When Ag2HgSiS3Te (Cm, No. 8) is calculated with hybrid DFT (HSE06), the cell length a is 8.248 angstrom, the b lattice parameter is 8.031 angstrom, the lattice parameter c is 7.152 angstrom, the D_calc is 5.636 g/cm^3, the average nearest-neighbor distance ⟨dNN⟩ is 2.344 angstrom and the average bond length from Si to its 3 closest atoms is 2.131 angstrom.
We ran DFT (r2SCAN) on the (100) surface plane of SrAuP (Immm, No. 71) (slab thickness = 4.3 Å) and found that its E_vac − E_CBM is 3.0 eV.
We ran DD-r2SCANH on Ba2ZnO3 (C2/c, No. 15) and found that its calculated largest gap near EF is 5.509 eV and its calculated occupied-unoccupied gap is 5.509 eV.
We ran DFT (PBEsol) on MnSbO4 (P2/c, No. 13) and found that its mean atomic volume is 11 Å³/atom.
We ran DFT (PBEsol) on Y4BS3 (Cmmm) and found that its incompressibility is 95 GPa.
We ran hybrid DFT (HSE06) on a neutral interstitial nitrogen atom in Sc4ZrCu (P4/mmm, No. 123) (24-atom cell, μi = μi(pure element)) (remark: doubtful: it includes the strain energy of another functional's geometry) and found that its formation enthalpy is -4.0 eV.
When a vanadium atom occupying a copper lattice site in wurtzite-stannite Cu2ZnGeS4 (Pmn2_1, No. 31) (1 out of 8) is calculated with PBEsol+DMFT, the largest local d moment surviving at long times in the paramagnet is 3.633 Bohr magnetons and the largest unscreened (instantaneous) d-shell local moment is 3.734 Bohr magnetons.
When a neutral interstitial nitrogen atom in Sr2AuIn7 (P4mm, No. 99) (cell size N_atoms = 30) is calculated with r2SCAN+rVV10, the N(E) within ~0.4 eV of EF is 0.310 states/eV per atom.
When Ga substituting for Si in Cu2MnSiSe4 (Pmn21) (1 in 4) is calculated with DFT-LDA, the total spin moment per cell is 19 Bohr magnetons and the largest atomic spin magnetic moment is 4.286 Bohr magnetons.
We ran DFT-LDA on an ultrathin sheet of SnHfSe3 (P2_1/m, No. 11) (N = 2 layers) and found that its E_vac − E_CBM is 5.1 eV.
We ran OFR2 on an indium atom occupying an iron lattice site in full-Heusler FeCo2Ga (1 out of 8) and found that its N(E) within ~0.4 eV of EF is 0.446 states/eV per atom, its spin polarisation near the Fermi level is 7.36 %, its total spin moment per cell is 35.44 Bohr magnetons and its largest atomic spin magnetic moment is 2.799 Bohr magnetons.
We ran hybrid DFT (HSE06) on a cadmium atom occupying an indium lattice site in cubic elpasolite Cs2KInCl6 (1 out of 4) and found that its calculated largest gap near EF is 4.647 eV, its calculated occupied-unoccupied gap is 0.000 eV, its total spin moment per cell is 1 Bohr magnetons and its largest atomic spin magnetic moment is 0.138 Bohr magnetons.
When the (001) surface plane of Ti2NbCN2 (I4/mmm, No. 139) (slab thickness = 12.8 Å) is calculated with HSE12, the N(E) within ~0.2 eV of EF is 0.240 states/eV per atom.
When ZrV6Mn2 (C2/m, No. 12) is calculated with DFT (r2SCAN), the average bond length from Mn to its 8 closest atoms is 2.541 angstrom.
When the (100) surface plane of In5N2P2Sb (I-4m2, No. 119) (slab thickness = 3.9 Å) is calculated with PET-OMAD-S (machine-learned potential), the surface energy is 0.5 J/m².
We ran rev-vdW-DF2 on SrHgPb (Cmc2_1, No. 36) and found that its N(E) within ~0.4 eV of EF is 0.279 states/eV per atom.